DFT results

Within DFT (PBEsol), the band of the Mo-O stretch of O bonded to Mo (the higher in wavenumber of 2 such; one mode per cell) at the reacting site after the step O-SiMe3* + MoO2Cl2 → O-MoO2Cl* + SiMe3Cl (earlier: SiMe3(NMe2) binds at O-H and loses NMe2 as HNMe2) on (101) surface of α-cristobalite SiO2 with 4.9 Q³ silanols/nm² (cell area 1.6 nm²) (remark: the product may have lower forms) is found to have a ⟨d⟩ of the stretching bonds of 1.678 Å.